* Cu2PtCo2 (110) surface (space group Immm, no. 71), 4.2 Å film: PBEsol E_surf 1.91 J/m2
* ScBN2 (11-20) surface (space group P3m1, no. 156), 4.6 Å film: PBEsol E_surf -0.08 J/m2
* KAuSe (space group Cmcm), (010) surface, 4.1 Å film: PBEsol E_surf 0.21 J/m2
* Pd2CoFe (100) surface (space group I4/mmm, no. 139), 5.6 Å film: EAM (force field) E_surf 1.75 J/m2